DFT results

a regular Si-Si bond near the interface of SiO2 on Si0.5Ge0.5(001) strained to Si, 1.6 Å into the Si0.5Ge0.5 from interface 1, total charge 0, reaction: among the atoms of Si-Si + H2O, a step that breaks Si-Si and O-H and forms Si-O, Si-H and Si-O; r2SCAN + harmonic transition-state theory (remark: one path at one site in one model; a more direct path may be much lower; only H's modes are counted; no tunnelling; not checked against measurements); ratio of forward rate constants for H and D, kf(H)/kf(D), at 125 °C: 4.8; ratio of forward rate constants for H and D, kf(H)/kf(D), at 400 °C: 2.7; kH/kD for the reverse reaction at 125 °C: 1.8; kH/kD for the reverse reaction at 400 °C: 1.6